Calculated properties

monoclinic NbS<sub>3</sub> [P2<sub>1</sub>/m]
functional: r²SCAN+rVV10
N_4d(E<sub>F</sub>) of Nb in states/(eV·Nb atom): 0.53
N_3p(E<sub>F</sub>) of S in states/(eV·S atom): 0.18

YSc4Mg2 [Cmmm]
functional: r2SCAN meta-GGA
N_4d(E<sub>F</sub>) of Y in states/(eV·Y atom): 0.87
N_3d(E<sub>F</sub>) of Sc in states/(eV·Sc atom): 0.92

YScSn2 [Pmc21]
functional: r2SCAN meta-GGA
N_4d(E<sub>F</sub>) of Y in states/(eV·Y atom): 0.61
N_3d(E<sub>F</sub>) of Sc in states/(eV·Sc atom): 0.80
N_5s(E<sub>F</sub>) of Sn in states/(eV·Sn atom): 0.010
N_5p(E<sub>F</sub>) of Sn in states/(eV·Sn atom): 0.19

tetragonal CoPdZn<sub>2</sub> [P4/mmm]
functional: r2SCAN meta-GGA
N_3d(E<sub>F</sub>) of Co in states/(eV·Co atom): 0.33
N_4d(E<sub>F</sub>) of Pd in states/(eV·Pd atom): 0.19
N_3d(E<sub>F</sub>) of Zn in states/(eV·Zn atom): 0.008